Calculated properties

[harmonic transition-state theory on rev-vdW-DF2] the reaction NH3* → NH2* + H* on Ru(10-15) precovered with 0.6 cymene per nm², 1.69 nm² cell, cymene: p-cymene (remark: this method missed its lab check on clean surfaces' barriers; the barrier may be too high, as the path starts above the reactants' lowest state; the search may have missed a lower arrangement of the layer; any barrier to entering the layer is left out): log10 of the reactive uptake coefficient at 300 °C, excluding site blocking by the layer = -0.1